Computed values

| formula | system | method | remark | result |
|---|---|---|---|---|
| (111) facet of MgO, hydroxylated to 13.1 bridging OH per nm² | O atom (bonded to O of the surface; accepting 2 H bonds from O) of adsorbed atomic O, surface coverage 1.09 nm⁻² | r2SCAN on r2SCAN+rVV10 geometries | at best metastable, as a reacted form is lower; less sure, as electrons probably drifted into a level that the hole pulls down | O Bader charge (core-hole state, incl. hole charge) -0.25 e; number of electrons gained by the adsorbate on core-hole formation from Bader analysis, which overestimates the charge transfer 0.65 |
| bromellite (beryllia) | oxygen vacancy, in the q = -2 charge state | r²SCAN | leaves out electrons in basins with no nucleus | average net Bader charge of 3 oxygen atoms at a distance of 2.8 Å from the defect centre -1.75 e; average net Bader charge of 2 oxygen atoms at a distance of 2.9 Å from the defect centre -1.72 e; net Bader charge of one oxygen atom located 4.6 Å from the centre of the defect -1.70 e |
| α-cristobalite SiO₂(101) slab with single (Q3) silanols at a coverage of 4.9 nm⁻² | surface O atom (bonded to Si, and to Mo of the adsorbate; 0.3 Å below the adsorbate-free surface's top heavy atom) beside the adsorbed product of the step O-H* + MoOCl4 → O-MoCl4(OH)*, surface coverage 0.61 nm⁻² | r2SCAN on r2SCAN+rVV10 geometries | the product may have lower forms | Bader atomic charge q(O) in the electronic ground state -1.27 e; O Bader charge (core-hole state, incl. hole charge) -0.82 e |
| amorphous Al2O3 with 7.2 OH per nm² | surface O atom (bonded to Al, and to Ta of the adsorbate; level with the adsorbate-free surface's top heavy atom) beside intact adsorbed TaCl5, coverage 0.90 per nm² | r2SCAN on r2SCAN+rVV10 geometries | one small patch, and a learned potential made the glass; the surface is metastable, as it has a lower form; a bond of the surface opens | Bader atomic charge q(O) in the electronic ground state -1.27 e; O Bader charge (core-hole state, incl. hole charge) -0.78 e |